r2SCAN+rVV10 predicts that the band of the Si-O stretch of OH bonded to Hf and Si (one mode per cell) at the reacting site after the step Hf-O-H* + Hf(NMe2)4 → Hf-O-Hf(NMe2)3* + HNMe2 (earlier: HfCl4 binds at O-H and loses Cl as HCl, then H2O replaces the grafted group's Cl with OH, releasing HCl (three times)) on SiO2(101) (α-cristobalite, 4.9 single silanols/nm²) (in-plane cell area of 1.6 nm²) (remark: the product may have lower forms) has an average bond length for the stretching mode of 1.665 Å and a longitudinal Cartesian force constant between the bonded atoms of 20.1 eV/Å².